| compound | space group | case | method | principal ¹⁷O hyperfine value (smallest in size) [MHz] | principal ¹⁷O hyperfine value (middle in size) [MHz] | principal ¹⁷O hyperfine value (largest in size) [MHz] | core-polarization part of the isotropic ¹⁷O hyperfine coupling [MHz] |
|---|---|---|---|---|---|---|---|
| monoclinic ZrO2 | P2_1/c, no. 14 | Cl_O-F_O associate, charge +1, spin 1/2, on the O site with 3 Zr at a mean 2.09 Å and the O site with 3 Zr at a mean 2.09 Å, about C1 symmetry, nucleus: O with 4 Zr at 2.11 to 2.29 Å, 2.11 Å from the atom with the most spin | HSE06 | 7.66 | 10.5 | -14.3 | 3.84 |
| α-Al2O3 | R-3c | Ag on Al's site, charge +1, spin 1/2, about C1 symmetry, nucleus: O with 3 Al at 1.87 to 1.99 Å and 1 Ag at 1.97 Å, 1.97 Å from the atom with the most spin, mean of 2 alike | HSE06 | -6.49 | -6.58 | -32.4 | 6.59 |